Calculated properties

amorphous In-Ga-Zn oxide (In:Ga:Zn = 5:1:3), O atom (neighbours Zn at 1.99 Å (which has 3 O), In at 2.13 Å (5 O), In at 2.25 Å (6 O), In at 2.41 Å (5 O); 2.51 Å from the defect) at an O vacancy (charge 0; the missing O was bonded to 2 In and 2 Zn; nearest metals Zn at 1.6 Å, Zn at 1.7 Å, In at 2.0 Å, In at 2.3 Å and Ga at 3.3 Å) by HSE06 ΔSCF on r2SCAN geometries (remark: not checked against measurements; a learned potential made the glass; the structure isn't a minimum in HSE06) => ΔBE(O 1s) relative to the O mean in the defect-free film -0.57 eV
fluorinated monoclinic HfO₂(001) surface with 7.6 bridging F atoms per nm², O atom (in C2H5O; bonded to C, and to Hf of the surface) of reacted Si(OEt)4 (split into C6H15O3Si (on Hf and O) and C2H5O (on Hf)), coverage 0.95 per nm² by PBEsol ΔSCF on r2SCAN+rVV10 geometries (remark: not checked against measurements; one of several forms of this termination; the surface is metastable, as it has a lower form; other products may be lower) => O 1s core-electron binding energy shift (ΔCEBE) relative to O bonded to C and Si in the free TEOS molecule -1.11 eV
amorphous HfO2 on monolayer WSe2, O atom (bonded to 2 Hf at 1.92 to 2.00 Å with an angle of 102°; 3.3 Å from the defect's centre; 1.4 Å into the amorphous HfO2 from the interface) at an O vacancy with added H (charge +1; 1.9 Å into the amorphous HfO2 from the interface) in a stack by HSE06 ΔSCF on HSE06+D3(BJ) geometries (remark: atoms' shifts narrowly missed their lab check; one small model of the interface) => O 1s core-level shift with respect to the mean binding energy in the interior of a-HfO₂ without the defect -0.62 eV
clean amorphous Al₂O₃ surface, O atom (in C2H3O2; bonded to C; accepting an H bond from O) of reacted acetic acid (split into C2H3O2 (on Al) and H (on O)), coverage 0.90 per nm² by r2SCAN ΔSCF on r2SCAN+rVV10 geometries (remark: not checked against measurements; one small patch, and a learned potential made the glass; other products may be lower) => O 1s binding energy shift relative to O bonded to C in gas-phase AcOH -0.60 eV, initial-state contribution to the O 1s core-level shift relative to O bonded to C in gas-phase AcOH 0.52 eV, final-state effect on the O 1s core-electron binding energy shift from O bonded to C in gaseous AcOH -1.12 eV
film of SiO₂ on (110) Si₀.₇₅Ge₀.₂₅ fully strained to Si, O atom (bonded to 2 Si at 1.61 Å with an angle of 146°; 3.5 Å from the defect's centre; 5.0 Å into the amorphous SiO2 from the interface) at an O vacancy (charge 0; 3.4 Å into the amorphous SiO2 from the interface) in a stack by r2SCAN ΔSCF on HSE06 geometries (remark: atoms' shifts narrowly missed their lab check; one small model of the interface) => O 1s core-level shift with respect to the mean binding energy in the interior of a-SiO₂ without the defect -0.18 eV
a-InGaZnO (In:Ga:Zn = 2:3:1), O atom (neighbours Zn at 2.01 Å (which has 3 O), In at 2.12 Å (5 O), In at 2.15 Å (6 O), In at 2.30 Å (6 O); 2.71 Å from the defect) at an O vacancy (charge 0; the missing O was bonded to 2 In, 1 Ga and 1 Zn; nearest metals Zn at 1.6 Å, Ga at 1.7 Å, In at 2.4 Å, In at 2.6 Å and In at 3.5 Å) by r2SCAN ΔSCF (remark: not checked against measurements; a learned potential made the glass) => ΔBE(O 1s) relative to the O mean in the defect-free film 0.06 eV
HfZrO4 (Pc), La on Hf's site next to Y on Hf's site, polar orthorhombic phase, Hf and Zr in alternate (001) planes, charge 0, atom: O with 1 O at 1.49 Å, 1 Zr at 2.15 Å, 1 Y at 2.25 Å and 1 La at 2.49 Å, 2.3 Å from the defect by r2SCAN ΔSCF (remark: such values missed their lab check; less sure, as charge may have moved towards the hole) => O 1s BE shift referenced to the same crystallographic site in the pristine host 2.96 eV, O 1s core-level shift with respect to the site-averaged pristine bulk value 2.73 eV, final-state relaxation contribution to the O 1s BE shift from the perfect-lattice value at the same site -0.07 eV
non-crystalline Al₂O₃ layer over a non-crystalline InGaZnO₄ underlayer, O atom (bonded to 1 H at 0.99 Å, 1 Ga at 1.91 Å and 1 Zn at 1.98 Å; bonded to the added H; 1.5 Å into the amorphous InGaZnO4 from the interface) at Fe on Ga's site with added H (charge +1; spin moment 5 μB; 1.6 Å into the amorphous InGaZnO4 from the interface) in a stack by HSE06 ΔSCF (remark: atoms' shifts narrowly missed their lab check; one small model of the interface; the mean of any spin-split line) => O 1s core-level shift with respect to the mean binding energy in the interior of a-InGaZnO₄ without the defect 1.80 eV
hydroxylated hexagonal La2O3(0001), with 10.0 OH per nm², O atom (in HO2; bonded to H and O, and to La of the surface; donating an H bond to O) of the adsorbed product of the step OH* + H2O2 → OOH* + H2O, coverage 0.83 per nm² by HSE06 ΔSCF on r2SCAN+rVV10 geometries (remark: its lab check passed, but had no case like this; one of several forms of this termination; the surface is metastable, as it has a lower form; the substrate's O line converged slowly; the product may have lower forms; a little less sure, as it converged slowly) => O 1s core-level shift with respect to the substrate line 4.46 eV
film of SiO₂ on (001) Si₀.₅Ge₀.₅ fully strained to Si, O atom (bonded to 2 Si at 1.62 to 1.64 Å with an angle of 132°; 3.1 Å from the defect's centre; 2.9 Å into the amorphous SiO2 from the interface) at an O vacancy (charge 0; 0.2 Å into the Si0.5Ge0.5 from the interface) in a stack by r2SCAN ΔSCF on HSE06 geometries (remark: atoms' shifts narrowly missed their lab check; one small model of the interface; the alloy is an ordered stand-in) => EB(O 1s, with defect) − EB(O 1s, same atom without defect) 0.03 eV
monoclinic ZrO₂, Hf(Zr)-Mg(Zr) complex, charge 0, atom: O with 1 O at 1.49 Å, 1 Mg at 2.06 Å and 1 Zr at 2.22 Å, 2.1 Å from the defect by PBEsol ΔSCF on r2SCAN geometries (remark: such values missed their lab check) => O 1s BE shift referenced to the same crystallographic site in the pristine host 2.01 eV, O 1s core-level shift with respect to the site-averaged pristine bulk value 1.79 eV
amorphous gallium-zinc oxide (2:1 Ga:Zn), O atom (of a hydroxyl; neighbours Ga at 1.93 Å (which has 4 O), Ga at 1.95 Å (4 O); H at 0.973 Å; 0.97 Å from the defect) at an O vacancy with two H 3.4 and 5.8 Å away (charge +2; as one H on metal and a hydroxyl; the missing O was bonded to 2 Ga and 1 Zn; the metals nearest to the vacant site are Ga at 1.7 Å, Ga at 2.0 Å, Zn at 2.2 Å, Ga at 3.3 Å and Zn at 3.4 Å) by HSE06 ΔSCF on r2SCAN geometries (remark: a learned potential made the glass; includes a lasting rearrangement of the glass; without the cell's charged background, about 0.2 eV higher per unit of positive charge) => ΔBE(O 1s) relative to the O mean in the defect-free film 2.22 eV
amorphous gallium-zinc oxide (5:1 Ga:Zn), O atom (neighbours Ga at 1.88 Å (which has 5 O), Ga at 1.90 Å (4 O), Ga at 1.98 Å (6 O), Zn at 2.48 Å (4 O); 2.59 Å from the defect) at interstitial H (charge -1; as H on metal; nearest metals Zn at 1.7 Å, Ga at 1.7 Å, Zn at 2.5 Å, Ga at 2.9 Å and Ga at 3.1 Å) by r2SCAN ΔSCF (remark: not checked against measurements; a learned potential made the glass; usually not the lowest form at this charge; without the cell's charged background, about 0.2 eV higher per unit of positive charge) => ΔBE(O 1s) relative to the O mean in the defect-free film -1.08 eV
non-crystalline HfO₂ layer over a non-crystalline InGa₃Zn₂O₈ underlayer, O atom (bonded to 3 Hf at 2.09 to 2.34 Å and 1 In at 2.38 Å; 2.5 Å from the defect's centre; 0.5 Å into the amorphous HfO2 from the interface) at an O vacancy (charge +2; 2.0 Å into the amorphous HfO2 from the interface) in a stack by PBEsol ΔSCF on HSE06 geometries (remark: atoms' shifts narrowly missed their lab check; one small model of the interface) => EB(O 1s, with defect) − EB(O 1s, same atom without defect) 0.65 eV, O 1s chemical shift due to initial-state effects, relative to the same atom in the defect-free system 0.68 eV, core-hole screening contribution to the O 1s shift with respect to the same atom in the absence of the defect -0.03 eV
HfSiO₄ (I4₁/amd), V(Hf)-V(O) complex, charge 0, atom: O with 1 O at 1.49 Å, 1 Si at 1.71 Å and 1 Hf at 2.37 Å, 2.3 Å from the defect by HSE06 ΔSCF on r2SCAN geometries (remark: such values missed their lab check) => ΔBE(O 1s) vs. defect-free bulk 2.41 eV
bare Ru(0001) surface, O atom (bonded to C, and to Ru of the surface; accepting an H bond from O) of intact adsorbed 2,2,6,6-tetramethyl-3,5-heptanedione (enol), coverage 0.63 per nm² by RPBE ΔSCF on r2SCAN+rVV10 geometries (remark: not checked against measurements) => core-level O 1s binding-energy shift (relative to O bonded to C in gaseous Hthd, after adding the adsorbate-free surface's work function) -1.43 eV
SiO2 on Si(110), O atom (bonded to 2 Si at 1.61 to 1.62 Å with an angle of 126°; 2.0 Å from the defect's centre; 5.3 Å into the amorphous SiO2 from the interface) at a Si dangling bond (backed by three O) with added F (charge 0; 4.6 Å into the amorphous SiO2 from the interface) in a stack by PBEsol ΔSCF on HSE06 geometries (remark: atoms' shifts narrowly missed their lab check; one small model of the interface) => EB(O 1s, with defect) − EB(O 1s, same atom without defect) 0.29 eV, O 1s chemical shift due to initial-state effects, relative to the same atom in the defect-free system 0.17 eV, core-hole screening contribution to the O 1s shift with respect to the same atom in the absence of the defect 0.12 eV
non-crystalline Al₂O₃ layer over a non-crystalline InGa₃Zn₂O₈ underlayer, O atom (bonded to 1 H at 0.98 Å, 1 Ga at 1.91 Å and 1 Zn at 2.04 Å; bonded to the added H; 1.6 Å into the amorphous InGa3Zn2O8 from the interface) at Sn on Ga's site with added H (charge 0; 1.1 Å into the amorphous InGa3Zn2O8 from the interface) in a stack by PBEsol ΔSCF on HSE06 geometries (remark: atoms' shifts narrowly missed their lab check; one small model of the interface) => EB(O 1s, with defect) − EB(O 1s, same atom without defect) 0.76 eV, O 1s chemical shift due to initial-state effects, relative to the same atom in the defect-free system 0.31 eV, core-hole screening contribution to the O 1s shift with respect to the same atom in the absence of the defect 0.45 eV
Hf₀.₅Zr₀.₅O₂/SiO₂ bilayer on (001) silicon, O atom (bonded to 2 Si at 1.61 to 1.65 Å with an angle of 148°; 2.2 Å from the defect's centre; 1.1 Å into the amorphous SiO2 from the Si/SiO2 interface at the channel's upper face) at an O vacancy (charge 0; 0.1 Å into the amorphous SiO2 from the Si/SiO2 interface at the channel's upper face) in a stack by r2SCAN ΔSCF on HSE06 geometries (remark: atoms' shifts narrowly missed their lab check; one small model of the interface) => O 1s core-level shift relative to the mean binding energy inside the defect-free amorphous SiO₂ on the channel's upper face -0.62 eV
Al₂O₃ film on the Al₀.₂₅Ga₀.₇₅N(0001) substrate, O atom (bonded to 3 Al at 1.75 to 1.89 Å; 1.9 Å from the defect's centre; 3.0 Å into the amorphous Al2O3 from the interface at the Ga face (0001) of Al0.25Ga0.75N) at an O vacancy (charge +2; 2.7 Å into the amorphous Al2O3 from the interface at the Ga face (0001) of Al0.25Ga0.75N) in a stack by r2SCAN ΔSCF on HSE06 geometries (remark: atoms' shifts narrowly missed their lab check; one small model of the interface; the glass has partly ordered) => O 1s core-level shift with respect to the mean binding energy in the interior of a-Al₂O₃ without the defect 1.24 eV
amorphous In-Ga oxide (In:Ga = 3:1), O atom (neighbours In at 2.10 Å (which has 5 O), In at 2.13 Å (4 O), In at 2.19 Å (6 O), In at 2.27 Å (7 O); 2.68 Å from the defect) at an O vacancy holding one H (charge +1; as H on metal; the missing O was bonded to 4 In; nearest metals In at 1.9 Å, In at 2.3 Å, In at 2.6 Å, In at 2.8 Å and In at 3.3 Å) by LAK ΔSCF on r2SCAN geometries (remark: not checked against measurements; a learned potential made the glass; without the cell's charged background, about 0.2 eV higher per unit of positive charge) => ΔBE(O 1s) relative to the O mean in the defect-free film 0.52 eV
amorphous indium-gallium oxide (1:2 In:Ga), O atom (neighbours Ga at 1.84 Å (which has 4 O), In at 2.03 Å (4 O), In at 2.23 Å (4 O); 3.54 Å from the defect) at an O vacancy (charge 0; the missing O was bonded to 1 In and 2 Ga; nearest metals In at 1.6 Å, Ga at 1.7 Å, Ga at 2.4 Å, Ga at 3.2 Å and Ga at 3.7 Å) by HSE06 ΔSCF on r2SCAN geometries (remark: not checked against measurements; a learned potential made the glass) => ΔBE(O 1s) relative to the O mean in the defect-free film -0.06 eV
amorphous In-Ga-Zn oxide (In:Ga:Zn = 1:2:1), hydroxyl's O at interstitial H (charge +1) by LAK ΔSCF on r2SCAN geometries (remark: a learned potential made the glass; without the cell's charged background, about 0.2 eV higher per unit of positive charge; some sites include a lasting rearrangement of the glass) => O 1s core-level binding energy shift relative to the O average in the defect-free film, averaged over the 5 sites bonded to 1 In and 1 Ga 1.54 eV, average O 1s binding energy shift of the 3 O atoms coordinated by 1 In, 1 Ga and 1 Zn, with respect to the O average in the defect-free film 1.80 eV
amorphous indium-gallium oxide (2:1 In:Ga), O atom (neighbours Ga at 2.04 Å (which has 5 O), In at 2.07 Å (5 O), In at 2.24 Å (4 O), In at 2.27 Å (5 O); 2.57 Å from the defect) at an O vacancy holding one H (charge -1; as H on metal; the missing O was bonded to 4 In; nearest metals In at 2.1 Å, In at 2.2 Å, In at 2.3 Å, In at 2.4 Å and Ga at 2.7 Å) by HSE06 ΔSCF on r2SCAN geometries (remark: not checked against measurements; a learned potential made the glass; it may ionize in a larger cell; metals trap two of the electrons, and in HSE06 such forms are almost never as stable as charge +1; without the cell's charged background, about 0.2 eV higher per unit of positive charge) => ΔBE(O 1s) relative to the O mean in the defect-free film -0.09 eV